Calculated properties

Within r2SCAN+rVV10, 1T-VSeS in P3m1 is found to have a total magnetic moment per atom of 0.35 μ_B/atom.
PuCe₆O₁₂ in R-3, no. 148 was studied in r2SCAN+U, where its total magnetic moment per atom equals 0.42 μ_B/atom.
AmFr₈O₆ in R-3, no. 148 was studied in r2SCAN+rVV10, where its total magnetic moment per atom equals 0.00 μ_B/atom.
Within r2SCAN+rVV10, C₁₈H₂₂CuN₄O₈S₂ in P-1, no. 2 is found to have a total magnetic moment per atom of 0.02 μ_B/atom.
AuRh₂Y in P4/mmm, no. 123 was studied in DFT-r2SCAN, where its total magnetic moment per atom equals 0.21 μ_B/atom.
Rh₇La₃B₂ in I4/mmm, no. 139 was studied in DFT-r2SCAN, where its total magnetic moment per atom equals 0.03 μ_B/atom.
Within r2SCAN+U+rVV10, CsBaMn2I8 in P-3 is found to have a total magnetic moment per atom of 0.75 μ_B/atom.
Within DFT-r2SCAN, RbPuO3(SeO3) in P1 is found to have a total magnetic moment per atom of 0.11 μ_B/atom.
Ti₃P in P4₂/n, no. 86 was studied in DFT-r2SCAN, where its total magnetic moment per atom equals 0.00 μ_B/atom.
Na2ReF6 in P42/mnm was studied in DFT-r2SCAN, where its total magnetic moment per atom equals 0.33 μ_B/atom.
Rh₁₄FeMg in P4/mmm, no. 123 was studied in DFT-r2SCAN, where its total magnetic moment per atom equals 0.00 μ_B/atom.
Within r2SCAN+rVV10, Tl2NpGeS4 in P2/m is found to have a total magnetic moment per atom of 0.00 μ_B/atom.
brannerite-type MnV2O6 in C2/m was studied in r2SCAN+U, where its total magnetic moment per atom equals 0.56 μ_B/atom.
Within DFT-r2SCAN, HfNiRuAl in F-43m is found to have a total magnetic moment per atom of 0.13 μ_B/atom.
Ga₂ZnSr₄ in I4/mmm, no. 139 was studied in DFT-r2SCAN, where its total magnetic moment per atom equals 0.00 μ_B/atom.
Within DFT-r2SCAN, MnNbP₂ in Pnma, no. 62 is found to have a total magnetic moment per atom of 0.00 μ_B/atom.
Within DFT-r2SCAN, Pu2H4Se in R-3m is found to have a total magnetic moment per atom of 0.00 μ_B/atom.
ZnV₄ in I4/mmm, no. 139 was studied in DFT-r2SCAN, where its total magnetic moment per atom equals 0.00 μ_B/atom.
Within r2SCAN+U, MoCrRbF₆ in C2/c, no. 15 is found to have a total magnetic moment per atom of 0.00 μ_B/atom.
Within r2SCAN+rVV10, RbCu2SnCl8 in P-1 is found to have a total magnetic moment per atom of 0.00 μ_B/atom.
PtNi₂Co in I-4m2, no. 119 was studied in DFT-r2SCAN, where its total magnetic moment per atom equals 0.97 μ_B/atom.
In₅IrPu in P4/mmm, no. 123 was studied in DFT-r2SCAN, where its total magnetic moment per atom equals 0.00 μ_B/atom.
Within r2SCAN+rVV10, ZrU₂Se₆ in C2/m, no. 12 is found to have a total magnetic moment per atom of 0.44 μ_B/atom.
Rh₉CrMo₂ in P4/mmm, no. 123 was studied in DFT-r2SCAN, where its total magnetic moment per atom equals 0.22 μ_B/atom.
CoNi2Zn in P4/mmm was studied in DFT-r2SCAN, where its total magnetic moment per atom equals 0.00 μ_B/atom.
Within DFT-r2SCAN, SnCo₂Sc₆ in Immm, no. 71 is found to have a total magnetic moment per atom of 0.01 μ_B/atom.
HfCrSi in Pnma was studied in DFT-r2SCAN, where its total magnetic moment per atom equals 0.00 μ_B/atom.
Within DFT-r2SCAN, Ta4Cr3 in P6/mmm is found to have a total magnetic moment per atom of 0.03 μ_B/atom.
Mn₁₇Sc₂C₂ in C2/m, no. 12 was studied in DFT-r2SCAN, where its total magnetic moment per atom equals 0.46 μ_B/atom.
Within r2SCAN+rVV10, PuAcTe₂ in R-3m, no. 166 is found to have a total magnetic moment per atom of 1.47 μ_B/atom.
Within r2SCAN+rVV10, Ba7AsS5 in Cmcm is found to have a total magnetic moment per atom of 0.07 μ_B/atom.
Sn₂ULi₃Se₆ in C2/m, no. 12 was studied in DFT-r2SCAN, where its total magnetic moment per atom equals 0.00 μ_B/atom.